With HSE06 + one-dimensional multiphonon theory, we obtain for the O_{i} defect in ferroelectric orthorhombic HfO2 (N↑ − N↓ equivalent to 1 μB at q = -1 and 0 μB at q = -2) (remark: one charge is never the lowest (negative U); from an extrapolated curve; near or past the s-wave limit, so it only shows fast capture; depends on where the coupling is taken; such values missed their lab check badly, and real capture can be far faster) a direct multiphonon capture cross-section at 300 K (hole capture at charge -2) of 1.1e-13 cm², a direct multiphonon capture cross-section at 150 K (hole capture at charge -2) of 1.8e-13 cm², a direct multiphonon capture cross-section at 450 K (hole capture at charge -2) of 8.7e-14 cm², a direct multiphonon capture coefficient at 300 K (hole capture at charge -2) of 6.9e-07 cm³/s and an activation energy of the capture cross-section near 300 K (hole capture at charge -2) of -0.02 eV.

With DD-r2SCAN + one-dimensional multiphonon theory with HSE06 coupling, we obtain for C on O's site in HfZrO4 [Pc] (on the O site with 2 Hf + 2 Zr neighbours at a mean 2.19 Å, net spin 1 μB at charge +5 and 0 μB at charge +4) (remark: it has rearranged away from the named sites; one charge is never the lowest (negative U); an unsure charge correction; a lower structure may be missing; the host also self-traps holes; the repulsion is overstated; such values missed their lab check badly, and real capture can be far faster) a direct multiphonon capture cross-section at 300 K (hole capture at charge +4) of 2.3e-21 cm².